With r2SCAN with semicore states, we obtain for the 60 In atoms in amorphous In-Zn-O with In:Zn = 5:1 (undefected host, quenched structure no. 5) (remark: such values missed their lab check, which had only other elements; a learned potential made the glass) a mean abs(C_Q) of In-115 over all sites of 221 MHz, a magnitude of the ¹¹⁵In quadrupole coupling constant C_Q averaged over the 26 atoms with 5 O nearest neighbors of 235 MHz and a magnitude of the ¹¹⁵In quadrupole coupling constant C_Q averaged over the 32 atoms with 6 O nearest neighbors of 201 MHz.